Simulation summary

Within r2SCAN+rVV10, the initially bare SrO-terminated tetragonal SrTiO$_3$(001) surface with 2 Br in place of each of 2.5 O per nm² (1.21 nm² cell) (remark: a rebuilt layer, which a real surface needn't reach) is found to have a n$_{bb}$,broken per simulation cell of 8.
Within r2SCAN+rVV10, initially bare Nb(110), after adsorbing 13.0 O per nm² (0.92 nm² cell) is found to have a n$_{bb}$,broken per simulation cell of 0.
the (0001) face of α-quartz (SiO$_2$), originally adsorbate-free and capped by Si-O-Si bridges, with 0.7 × 10¹⁴ O atoms/cm² each replaced by 2 Cl (1.44 nm² cell) was studied in r2SCAN+rVV10 (remark: a rebuilt layer, which a real surface needn't reach), where its n$_{bb}$,broken per simulation cell equals 1.
rearranged F-containing amorphous Al$_2$O$_3$ after replacement of 3.6 O/nm² with 2 F each (1.11 nm² cell) was studied in r2SCAN+rVV10 (remark: a rebuilt layer, which a real surface needn't reach; one patch of a glass that a learned potential made), where its n$_{bb}$,broken per simulation cell equals 12.
a rearranged OH-bearing amorphous InGaZnO$_4$ surface at an adsorbed HCl coverage of 5.2 nm⁻² (1.16 nm² cell) was studied in r2SCAN+rVV10 (remark: a rebuilt layer, which a real surface needn't reach; one patch of a glass that a learned potential made), where its n$_{bb}$,broken per simulation cell equals 9.
Within r2SCAN+rVV10, hydroxylated m-ZrO$_2$(001) (7.5 bridging OH/nm²) after adsorption of 3.7 HF/nm² (1.07 nm² cell) is found to have a n$_{bb}$,broken per simulation cell of 0.
Within r2SCAN+rVV10, the initially bare NiSi(010) surface (Pnma, shortest axis b) at an adsorbed S coverage of 0.9 nm⁻² (1.13 nm² cell) (remark: a rebuilt layer, which a real surface needn't reach; the starting surface has a lower form) is found to have a n$_{bb}$,broken per simulation cell of 4.